crystal; case; functional; remark; result
amorphous In-Ga-Zn-O (In:Ga:Zn = 2:3:1); Ga atom (bonded to 5 O at 1.83 to 2.20 Å), defect-free, melt-quenched sample 8; HSE06 on r2SCAN geometries; "such values missed their lab check; a learned potential made the glass; the sign means little, as η is near 1"; quadrupole coupling C_Q of ⁷¹Ga -13.7 MHz
non-crystalline Ga-Zn oxide of metal composition Ga:Zn = 2:1; Ga atom (bonded to 4 O at 1.83 to 1.87 Å) (the highest in coupling of 3 such), defect-free, melt-quenched sample 4; HSE06 on r2SCAN geometries; "such values missed their lab check; a learned potential made the glass"; quadrupole coupling C_Q of ⁷¹Ga 15.1 MHz
amorphous In-Ga oxide (In:Ga = 1:5); "Ga atom (bonded to 4 O; 3.59 Å from the defect) at interstitial H (charge +1; as a hydroxyl; nearest metals Ga at 2.3 Å, Ga at 2.5 Å, Ga at 2.5 Å, Ga at 2.7 Å and Ga at 3.2 Å)"; LAK on r2SCAN geometries; "such values missed their lab check; a learned potential made the glass"; quadrupole coupling C_Q of ⁷¹Ga 23.0 MHz
non-crystalline In-Ga oxide of metal composition In:Ga = 1:2; "Ga atom (bonded to 4 O; 3.59 Å from the defect) at an O vacancy (charge 0; the missing O was bonded to 2 In and 1 Ga; nearest metals In at 1.8 Å, Ga at 1.8 Å, In at 2.5 Å, Ga at 3.6 Å and Ga at 3.6 Å)"; r2SCAN; "such values missed their lab check; a learned potential made the glass"; "quadrupole coupling C_Q of ⁷¹Ga 19.8 MHz; field-gradient asymmetry η 0.80"
amorphous Ga2O3; Ga atom (bonded to 4 O at 1.85 to 1.90 Å), defect-free, quenched sample 5; r2SCAN; "such values missed their lab check; a learned potential made the glass"; "quadrupole coupling C_Q of ⁷¹Ga -13.4 MHz; field-gradient asymmetry η 0.35"
non-crystalline Ga-Zn oxide of metal composition Ga:Zn = 5:1; "Ga atom (bonded to 4 O and 1 H; to 4 O without the defect; 1.79 Å from the defect) at an O vacancy holding one H (charge -1; as H on metal; the missing O was bonded to 3 Ga; nearest metals Ga at 1.8 Å, Ga at 1.8 Å, Ga at 2.5 Å, Ga at 3.4 Å and Ga at 3.7 Å)"; HSE06 on r2SCAN geometries; "such values missed their lab check; a learned potential made the glass; metals trap two of the electrons"; quadrupole coupling C_Q of ⁷¹Ga 19.1 MHz